| crystal | functional | remark | transition level above valence band (+1/0) [eV] | transition level below conduction band (+1/0) [eV] | transition level relative to the vacuum level (+1/0) [eV] | transition level above valence band (0/-1) [eV] | transition level below conduction band (0/-1) [eV] | transition level relative to the vacuum level (0/-1) [eV] |
|---|---|---|---|---|---|---|---|---|
| I adatom on a freestanding 2H-WSe2 monolayer | dielectric-dependent range-separated hybrid r²SCAN | such values missed their lab check | -0.02 | 2.60 | -5.79 | 1.35 | 1.23 | -4.42 |